First-principles data

- InGa$_{6}$P$_{4}$As$_{3}$ [R3m]: r²SCAN directional harmonic mean hole mass ⟨1/m$_{h}$*⟩⁻¹ 0.219 m₀
- Pb$_{2}$AlNbO$_{6}$ [Fm-3m]: PBEsol directional harmonic mean hole mass ⟨1/m$_{h}$*⟩⁻¹ 0.421 m₀, VRH shear modulus G 95.65 GPa, modulus of elasticity (Hill average) 244.9 GPa, stiffness matrix element C11 292.1 GPa, stiffness matrix element C12 132.4 GPa
- baddeleyite-type TiO2 [P21/c], +2% uniaxial strain along [010]: GLLB-SC directional harmonic mean hole mass ⟨1/m$_{h}$*⟩⁻¹ 1.157 m₀; vs expt.: unstrained TiO2 (anatase, I41/amd): hole mass 0.8 m_e
- CaAt$_{2}$ [P-3m1], +1% biaxial strain in the (0001) plane: r2SCAN+D3(BJ) directional harmonic mean hole mass ⟨1/m$_{h}$*⟩⁻¹ 0.550 m₀, ΔE vs. the undeformed cell 0.825 meV per atom, ⟨σ$_{∥}$⟩ (tension positive) 0.317 GPa
- C$_{6}$H$_{4}$BCl$_{3}$N$_{2}$Se [C2/m], at 6 GPa: r2SCAN+rVV10 directional harmonic mean hole mass ⟨1/m$_{h}$*⟩⁻¹ 1.346 m₀
- C$_{18}$H$_{16}$Cl$_{2}$N$_{4}$Pd [P-1], at 0.5 GPa: HSE06+D3 (remark: doubtful) directional harmonic mean hole mass ⟨1/m$_{h}$*⟩⁻¹ 5.762 m₀
- C2H6N4Se2 [P21/c], at 1.5 GPa: r2SCAN+D3(BJ)-ATM directional harmonic mean hole mass ⟨1/m$_{h}$*⟩⁻¹ 1.309 m₀
- C$_{8}$H$_{8}$N$_{2}$O$_{2}$ [C2/c]: BLYP+D3(BJ) (remark: doubtful) directional harmonic mean hole mass ⟨1/m$_{h}$*⟩⁻¹ 3.856 m₀
- LiMgBN$_{2}$ [I-4m2]: r2SCAN+rVV10 directional harmonic mean hole mass ⟨1/m$_{h}$*⟩⁻¹ 1.172 m₀
- SrCu$_{2}$S$_{2}$ [I4/mmm]: WC directional harmonic mean hole mass ⟨1/m$_{h}$*⟩⁻¹ 1.292 m₀
- ordered GeS$_{0.2}$Se$_{0.6}$Te$_{0.2}$ [I4mm]: mBEEF directional harmonic mean hole mass ⟨1/m$_{h}$*⟩⁻¹ 0.120 m₀
- C$_{8}$H$_{8}$I$_{4}$ [P2$_{1}$/c], on the lattice of C8H8Br4: r2SCAN+rVV10+SOC directional harmonic mean hole mass ⟨1/m$_{h}$*⟩⁻¹ 0.974 m₀
- IrNbPb2O6 [Fm-3m]: HSE06 (remark: doubtful) directional harmonic mean hole mass ⟨1/m$_{h}$*⟩⁻¹ 1.641 m₀
- CaO [Pm-3m], at 6 GPa: SCAN+rVV10 directional harmonic mean hole mass ⟨1/m$_{h}$*⟩⁻¹ 0.709 m₀
- K7AgO4 [Imm2]: LDA (remark: doubtful) directional harmonic mean hole mass ⟨1/m$_{h}$*⟩⁻¹ 3.772 m₀
- C$_{16}$H$_{4}$Br$_{4}$N$_{4}$ [P-1]: r2SCAN+D3(BJ) (remark: doubtful) directional harmonic mean hole mass ⟨1/m$_{h}$*⟩⁻¹ 0.995 m₀
- InGaZnO4 [R3m], +3% shear strain between [11-20] and [1-100]: vdW-DF-C09 (remark: doubtful) directional harmonic mean hole mass ⟨1/m$_{h}$*⟩⁻¹ 1.085 m₀
- MgCdZnSnS$_{4}$ [I-4]: r²SCAN directional harmonic mean hole mass ⟨1/m$_{h}$*⟩⁻¹ 0.723 m₀
- FrAgSnCl$_{2}$F$_{4}$ [C2], +1.6% biaxial strain in the (001) plane: HSE06 (remark: doubtful) directional harmonic mean hole mass ⟨1/m$_{h}$*⟩⁻¹ 5.777 m₀
- SbB$_{3}$N$_{4}$ [Cm], on the lattice of AlB3N4: r2SCAN+rVV10 directional harmonic mean hole mass ⟨1/m$_{h}$*⟩⁻¹ 1.012 m₀
- Sc2O3 [C2/m], +1.2% shear strain between [001] and [010]: PBEsol directional harmonic mean hole mass ⟨1/m$_{h}$*⟩⁻¹ 2.508 m₀, ΔE vs. the undeformed cell 0.360 meV per atom, shear stress component 0.794 GPa
- YAlO2S [P4mm]: PBEsol (remark: doubtful) directional harmonic mean hole mass ⟨1/m$_{h}$*⟩⁻¹ 0.765 m₀
- ordered ZnS$_{0.8}$Te$_{0.2}$ [I-4]: LDA directional harmonic mean hole mass ⟨1/m$_{h}$*⟩⁻¹ 0.363 m₀
- ordered NaGaSe$_{0.5}$Te$_{1.5}$ [Fmm2]: PBEsol directional harmonic mean hole mass ⟨1/m$_{h}$*⟩⁻¹ 0.471 m₀